First-principles data

[ωB97M-V/SMD//B3LYP-D4] third transition state in the aqueous cleavage of the B-O bond of B(OH)F-OSi(OH)3 (a cluster model of borosilicate glass) by HF, 3 further explicit waters, etchant at 1 mol/L, associative path; at this point: B-O breaks: Wiberg bond order (WBO) of the boron–oxygen bond to the leaving group = 0.18, q_IAO(central B) = 1.09 e, IAO partial charge of the leaving oxygen atom = -0.88 e
[HSE06 (relaxed in HSE06)] O-site Cl dopant in low-density a-InGaZnO4 (4.75 g/cc), O site, original bond lengths Ga–O 1.88 Å, In–O 2.10 and 2.22 Å, Zn–O 2.48 Å (remark: a learned potential made the glass; not checked against measurements; one site in one model; may include the glass's own relaxation; includes a lasting rearrangement of the glass): transition level (+1/-1) below Ec = 0.05 eV
[PBEsol] amorphous Ta36Al24N40, melt-quenched (remark: a learned potential made the glass): density of states at the Fermi level = 0.33 states/(eV atom)
[harmonic transition-state theory on optB88-vdW//rev-vdW-DF2] CH3OH* + Cl* → CH3O* + HCl* step on the (211) surface of Rh (remark: the same calculation in rev-vdW-DF2 missed its lab check on barriers; freeing the products takes more than this barrier; only an estimate, as no saddle converged; a reactant or product has no intact minimum): log10 k_fwd (s⁻¹ per site, unit coverages) at 200 °C = 0.6, log10 k_fwd (s⁻¹ per site, unit coverages) at 300 °C = 2.9, log10 k_fwd (s⁻¹ per site, unit coverages) at 400 °C = 4.4
[DD-RSH-CAM] ScAl7N8 in Cm, monoclinic, Zn_{Sc}, alloy with ordered site occupancies (remark: this method missed its lab check on levels): emission linewidth at 300 K for electron capture by the 0 charge state = 0.61 eV
[r²SCAN+rVV10] amorphous hydrogenated silicon carbide (a-SiC:H) containing 42 at.% hydrogen (Si40C44H60 model), one H2O molecule, most favorable site in one cell, center to nearest glass atom 2.37 Å before insertion, shortest contact after insertion 1.56 Å for H–H, no thermal motion (remark: the glass is a bond-switching model): guest harm. vib. freq. (7th highest, glass fixed) = 220 cm-1, guest harm. vib. freq. (8th highest, glass fixed) = 110 cm-1, guest harm. vib. freq. (9th highest, glass fixed) = 100 cm-1
[r2SCAN] amorphous oxide of Ga and Zn in the atomic ratio 5:1, H atom (no metal; nearest O at 2.75 and 2.83 Å; H at 0.746 Å) at an O vacancy holding two H (charge +1; as H2; the missing O was bonded to 3 Ga; nearest metals Ga at 1.7 Å, Ga at 2.6 Å, Ga at 2.8 Å, Ga at 2.9 Å and Ga at 3.4 Å) (remark: a learned potential made the glass; this form is never the stable one in HSE06): s-projected atomic spin population (PAW sphere) = 0.001 electrons
[ωB97M-V/C-PCM//B3LYP-D4] HF2⁻-mediated cleavage of the Ge-O bond of GeH3-OH in water, explicit solvation by 3 further H2O, 1 mol dm⁻³ etchant, by an associative mechanism (remark: this method missed its lab check; the change with temperature is unreliable; rough, as its top isn't a saddle): log₁₀(k_TST/s⁻¹) per bond (80 °C, [etchant] = 1 M) = 2.2
[r²SCAN with HSE06 band edges + a hydrogenic model with r²SCAN's band mass] CuAu-ordered GaAlAs2 in P-4m2, tetragonal, Se_{As}, alloy with ordered site occupancies (remark: this method missed its lab check): donor level (+1/0) above Ev = 1.83 eV, donor level (+1/0) below Ec = 0.02 eV
[HSE06 ΔSCF on r²SCAN+rVV10 geometries] hydroxylated m-HfO2(-111) slab with 2.3 singly coordinated and 2.3 bridge-bonded OH groups per nm² of surface, C atom (bonded to 2 H, O and C) of intact adsorbed SiMe3(OEt), surface coverage 0.76 nm⁻² (remark: its lab check passed, but had no case like this): C 1s core-electron binding energy (CEBE) from the adsorbate-free substrate's vacuum level on a scale anchored to one measured line = 291.71 eV
[HSE06] an O vacancy in a stack of monoclinic ZrO2(010) between TiN(001) electrodes with 5.5 more O per nm², 7.1 Å from the electrode's outer plane at interface 1, in the monoclinic ZrO2, at a site bonded to 4 Zr, 9.2×10¹³ per cm² (remark: one site in one model; includes a wider rearrangement of the stack; a lone defect's would differ; not checked against measurements): formation energy with EF at the electrode Fermi level, relative to O2 molecules = 5.88 eV, energy of O uptake by the electrode from this site onto an interior N site, the N relocating towards or into the interface (negative when downhill) = 4.95 eV, reaction energy for O scavenging from this site by an existing N vacancy in the electrode (negative = exothermic) = 1.42 eV, O transfer energy from this site to the nearer interface (negative = favourable) = 3.94 eV
[r²SCAN+rVV10] tetragonal (P42/nmc) ZrO2 co-doped with La on 6.25% and Ge on 3.12% of the cation sites, with compensating vacancies on 1.56% of the O sites, zero pressure, one Zr29La2GeO63 SQS (remark: not checked against measurements): bulk modulus (Voigt–Reuss–Hill average) = 195 GPa, polycrystalline shear modulus in the Hill approximation = 60 GPa
[r²SCAN+rVV10] S substituting for Al at the coincidence interface of Al-terminated θ-CuAl2(001) with two sheets of graphene, solute coverage of one atom per 1.08 nm², surface unit cells matched 3:20, relative rotation 15°, 3.5% and -0.4% strain on graphene (remark: not checked against measurements; an idealized interface, with no sites tried inside the graphene): free-surface segregation energy from a substitutional site in bulk CuAl2 (negative if bound) (solute on the graphene fracture surface) = 2.96 eV
[transition-state theory on rev-vdW-DF2//r²SCAN+rVV10] clean (100)-oriented TiN surface, reaction [C4H9S]* + Ru(chd)(CO)3 → [C4H9S]Ru(chd)(CO)2* + CO (Ru(chd)(CO)3 = tricarbonyl(1,3-cyclohexadiene)ruthenium) at a full inhibitor layer of butanethiol (bound by BuSH → C4H9S* + ½ H2; 5.6 per nm²), less one molecule per cell,, A = 1.78 nm², P = 10 Pa (remark: not checked against measurements; a higher saddle may lie on the way; an unconfirmed saddle; other bonds change too; the reference layer relaxed to a lower form; with estimated vibrations): lg(r_net / s⁻¹) per site, competing pathways excluded, T = 150 °C = -32.4, lg(r_net / s⁻¹) per site, competing pathways excluded, T = 250 °C = -26.7, lg(r_net / s⁻¹) per site, competing pathways excluded, T = 350 °C = -22.9
[PBEsol on r²SCAN+rVV10 geometries] perovskite BaTiO3 with 1 Ti for Ba and 1 Ba vacancy in 8 formula units, lowest arrangement found, stress-free, space group Pm, pseudocubic axes a ≤ b ≤ c (remark: not checked against measurements): mean O Born charge Z* parallel to a = -2.93 e, ⟨Z*bb⟩ of O = -2.94 e, site-averaged BEC of O along c = -2.38 e
[rev-vdW-DF2] Ag substituting for one Al atom in the top layer of Al/Rh-terminated RhAl(110) (remark: this method missed its lab check on pure metals): substitution energy E_sub (Ag on the Al site, elemental solid reference states) = 1.90 eV, segregation energy relative to the equivalent site 4.3 Å below the surface (negative if this site is favored) = -0.86 eV
[HSE06 on r²SCAN+rVV10 geometries] Ge:ZrO2, tetragonal P42/nmc, 6.25% cation-site substitution with 1.56% O-site vacancies that are not charge-compensated, zero pressure, one Zr30Ge2O63 SQS (remark: not checked against measurements): energy of the highest filled state with respect to the polar Pca2_1 phase's, with the anions as the alignment reference = 0.24 eV, ΔE_CBM vs polar Pca21 phase (anion alignment) = 0.51 eV
[r²SCAN with spin–orbit coupling] CaCu2Ge2 in I4/mmm, tetragonal, cell and coordinates from the r²SCAN meta-GGA: specific Sharvin conductance, (001) plane = 0.688 ×10¹⁵ S/m², specific Sharvin conductance, (100) plane = 0.541 ×10¹⁵ S/m², specific Sharvin conductance, (110) plane = 0.541 ×10¹⁵ S/m², specific Sharvin conductance, (101) plane = 0.572 ×10¹⁵ S/m², specific Sharvin conductance, (111) plane = 0.555 ×10¹⁵ S/m²
[r2SCAN] Al2Sc in Fd-3m, cubic, Al_{i}, two Al atoms sharing one Al site, pair axis roughly ∥ ⟨01-1⟩: point-defect relaxation volume from a 96-site supercell calculation = 26.1 Å3
[HISS] V_O–F complex near the a-SiO2/a-InGaZnO4 interface, 1.2 Å into the a-InGaZnO4 from interface 2 (remark: one site in one model; shallow levels aren't counted): stable charge q between the valence and conduction band edges of a-InGaZnO4 = 1 e
[r²SCAN+rVV10] hydroxylated α-Al2O3(0001) surface with 15.3 bridging OH groups per nm², band of the bend of OH bonded to two Al and Hf (mixed with the bend of OH bonded to two Al; the highest in wavenumber of 3 such; one mode per cell) at the reacting site after the step O-H* + O-HfCl3* → (O)2HfCl2* + HCl (earlier: HfCl4 binds at O-H and loses Cl as HCl), A_cell = 1.4 nm² (remark: the product may have lower forms): portion of the band attributable to the stated motion = 61 %
[r2SCAN] amorphous oxide of In and Zn in the atomic ratio 1:2, In atom (bonded to 6 O; 3.33 Å from the defect) at an O vacancy holding two H (charge 0; as two H on metals; the missing O was bonded to 2 In and 2 Zn; nearest metals Zn at 1.9 Å, In at 2.1 Å, In at 2.2 Å, Zn at 3.0 Å and Zn at 3.3 Å) (remark: such values missed their lab check, which had only other elements; a learned potential made the glass): quadrupole coupling constant C_Q of ¹¹⁵In = 251 MHz, electric field gradient asymmetry parameter = 0.43
[PBEsol] Ruddlesden-Popper form of Sr2TiO4, (001)-oriented film under +0.5% biaxial strain, space group I4/mmm, axes of the ideal Ruddlesden-Popper cell with a ≤ b, single domain, 0 K, constant strain (remark: the same calculation in r2SCAN+rVV10 missed its lab check): mean static relative permittivity = 85.0, static relative permittivity along the film normal = 19.3, static dielectric tensor component εaa = 118, static permittivity in the b direction = 118, static εr along c = 19.3
[ωB97M-V/SMD//B3LYP-D4] first intermediate in the aqueous cleavage of the Si-O bond of Si(NH2)2(OH)-OSiH3 (a cluster model of silicon oxynitride) by water (helped by H3PO4), 3 further explicit waters, etchant at 1 mol/L, associative path; at this point: adduct: Wiberg bond order (WBO) of the silicon–oxygen bond to the leaving group = 0.67, q_IAO(central Si) = 1.80 e, IAO partial charge of the leaving oxygen atom = -1.02 e